DFT results

r²SCAN run on monoclinic CaMn3Ge [Cm] (remark: the magnetic order is undecided) finished: largest atomic moment = 3.89 μB, magnetisation = 0.00 T, size of the spin polarisation at Fermi level = 0.00 %, lead of parallel spins over the best other order = -178 meV per magnetic atom
r²SCAN run on triclinic ScMoO2 [P-1] finished: largest atomic moment = 1.53 μB, lead of parallel spins over the best other order = -224 meV per magnetic atom
r²SCAN run on Sc4CoRu7Sb4 [P-43m] (remark: the magnetic order is undecided) finished: largest atomic moment = 1.36 μB, magnetisation = 0.05 T, size of the spin polarisation at Fermi level = 77 %
r²SCAN run on hexagonal V3MoC4 [P6_3/mmc] (remark: the magnetic order is undecided) finished: largest atomic moment = 0.19 μB, magnetisation = 0.06 T, size of the spin polarisation at Fermi level = 42 %, lead of parallel spins over the best other order = 1.1 meV per magnetic atom
r²SCAN run on Fe2TiGa [Fm-3m] finished: largest atomic moment = 0.84 μB, magnetisation = 0.24 T
r²SCAN run on monoclinic KCaGd2Y3O5Cl6 [Cm] finished: largest atomic moment = 6.88 μB, magnetisation = 0.00 T, lead of parallel spins over the best other order = -34.9 meV per magnetic atom
r2SCAN+U run on monoclinic Ho2CrO5 [C2/c] (remark: 4f moments left out) finished: largest atomic moment = 1.50 μB, magnetisation = 0.21 T, lead of parallel spins over the best other order = 1 meV per magnetic atom
r2SCAN+U run on CoAs2O4 [P42/mbc] finished: largest atomic moment = 2.59 μB, magnetisation = 0.00 T, lead of parallel spins over the best other order = -6 meV per magnetic atom